YAu6Si2 (P4/mmm); r2SCAN meta-GGA; yttrium 4d density of states at the Fermi energy per eV per yttrium atom: 0.62; gold 5d density of states at the Fermi energy per eV per gold atom: 0.087; silicon 3p density of states at the Fermi energy per eV per silicon atom: 0.21
La5Ga2Sb (I4/mcm); r2SCAN meta-GGA; lanthanum 5d density of states at the Fermi energy per eV per lanthanum atom: 0.96; lanthanum 4f density of states at the Fermi energy per eV per lanthanum atom: 0.085; gallium 4s density of states at the Fermi energy per eV per gallium atom: 0.011; gallium 4p density of states at the Fermi energy per eV per gallium atom: 0.23; antimony 5s density of states at the Fermi energy per eV per antimony atom: 0.010; antimony 5p density of states at the Fermi energy per eV per antimony atom: 0.096
YRu2RhGa4 (R-3m); r2SCAN meta-GGA; yttrium 4d density of states at the Fermi energy per eV per yttrium atom: 0.47; ruthenium 4d density of states at the Fermi energy per eV per ruthenium atom: 0.80; rhodium 4d density of states at the Fermi energy per eV per rhodium atom: 0.27; gallium 4s density of states at the Fermi energy per eV per gallium atom: 0.042; gallium 4p density of states at the Fermi energy per eV per gallium atom: 0.19
MnAu4Zn7 (P-1); r2SCAN meta-GGA; manganese 3d density of states at the Fermi energy per eV per manganese atom: 0.61; gold 5d density of states at the Fermi energy per eV per gold atom: 0.052; zinc 3d density of states at the Fermi energy per eV per zinc atom: 0.006